Computed values

The reaction PH3(g) + Cl* → PH2* + HCl(g) (exchange with a surface group; the two bonds swap partners) at a surface Ge atom on Ge(001)-2x1:Cl (2.56 nm² supercell) was studied in HSE06-D3(BJ)//r²SCAN+rVV10 (remark: not checked against measurements), where its reactant adsorption energy (negative if bound) equals -0.19 eV, its ΔE_rxn from the separated reactants to the separated products equals 0.03 eV, its reaction energy ΔE, separated reactants → adsorbed products (before desorption) equals -0.06 eV and its desorption energy E_des (gaseous product) equals 0.08 eV. Within HSE06-D3(BJ)//r²SCAN+rVV10 with a CCSD(T) cluster correction, the reaction O-SiH(OH)2* + H2O → O-Si(OH)3* + H2 (co-reactant's ligand exchange; following O-H* + SiH(NMe2)3 → O-SiH(NMe2)2* + HNMe2 and then O-SiH(NMe2)2* + H2O → O-SiH(NMe2)(OH)* + HNMe2 and then O-SiH(NMe2)(OH)* + H2O → O-SiH(OH)2* + HNMe2; the grafted Si is bonded to one O of the surface) on OH-terminated α-cristobalite SiO2(101) with 4.9 OH nm⁻² as single silanols (cell area 1.63 nm²) (remark: not checked against measurements) is found to have an E_ads before reaction (negative = bound) of -0.74 eV, a ΔE_rxn (separated reactants → separated products) of -0.86 eV, a ΔE (separated reactants → adsorbed products, before desorption) of -0.97 eV and a desorption energy of the gaseous byproduct of 0.11 eV. Within rev-vdW-DF2//r²SCAN+rVV10, the etch step (*N)SiF3 + HF(g) → *NH + SiF4(g) (HF breaking the last Si-N back bond, with a neighbouring group of the surface as the proton's relay; once the site has reacted with 2 HF; the site also has a dative bond to *NH2) on (10-10) face of beta-Si3N4 carrying 4.5 NH2 and 4.5 NH groups per square nanometer (cell area 1.32 nm²) (remark: not checked against measurements) is found to have an E_ads of the reactant (negative if bound) of -0.80 eV, a ΔE (separated reactants → separated products) of -0.38 eV, an energy of the adsorbed products relative to the separated reactants of -0.73 eV and a desorption energy E_des of the volatile product of 0.35 eV.